[r2SCAN] As7Fe2NiRhSb (P1, No. 1): bulk elastic modulus = 119 GPa
[r2SCAN] Ca5O4Te (P2_1/m, No. 11): bulk elastic modulus = 63 GPa
[r²SCAN+D4] BiSbO4(OH)2 (P1): bulk elastic modulus = 49 GPa
[r2SCAN] Cr2IrPt (Cmcm): bulk elastic modulus = 208 GPa